| Formula | Symmetry | System | Method | Remark | Result |
|---|---|---|---|---|---|
| AuCl3CsK3 | Pm-3m | -1.5% isotropic strain within the (111) plane | r2SCAN meta-GGA | - | lowest zone-centre optic mode frequency (negative when imaginary) 21.55 cm^-1; mean high-frequency relative permittivity 2.597; mean long-wavelength refractive index 1.611; birefringence (ne − no) 0.003 |
| In3N2PSc6 | C2/m | - | DFT-LDA | - | DOS within ~0.4 eV of EF 0.481 states/eV per atom |
| BrClIn2O2 | Pmm2 | - | r²SCAN+D3(BJ) | - | volume per atom 20.4 Å3/atom |
| AuCu2La3Pt6 | C2/m | - | DFT (PBEsol) | - | calculated energy gap 0.00 eV |
| AlGa5N2Sb4 | P3m1 | - | DFT (PBEsol) | - | E_f 0.17 eV atom⁻¹ |
| CaCo2Ge2Y | P-3m1 | - | PET-OMat-S (machine-learned potential) | doubtful: it relaxed to a cell whose proportions differ from the given one's by over 8% | C44 34.91 GPa; ν (Hill average) 0.332; polycrystalline longitudinal sound velocity 4.662 km s⁻¹; S-wave velocity of the polycrystalline material 2.339 km s⁻¹; ΘD (elastic) 291.1 K |
| Ba2Ca4HfO8 | I4/mmm | - | r²SCAN+rVV10 | doubtful: the cell and its end members may not have kept one structure | formation energy referenced to the Fm-3m phases of Ba6HfO8 and Ca6HfO8 154.0 meV/atom |
| Cd2MgO3 | P-3m1 | +0.75% isotropic strain within the (0001) plane | PET-OMat-S (machine-learned potential) | - | strain energy 0.952 meV/atom; average in-plane normal stress (+ tensile, − compressive) 1.646 GPa |
| Hg3MgTe5Zn | R3m | uniaxial strain ∥ [11-20]: -2.4% | DFT (PBEsol) | - | calculated energy gap 0.00 eV |
| Mg4STe3 | R3m | - | DFT (PBEsol) | - | E_f -0.93 eV atom⁻¹ |
| Ta2Nb | I4/mmm | - | BEEF-vdW | - | bulk modulus B0 188 GPa |
| AgCsF6Hf | P312 | - | r2SCAN meta-GGA | - | volume per atom 22.0 Å3/atom |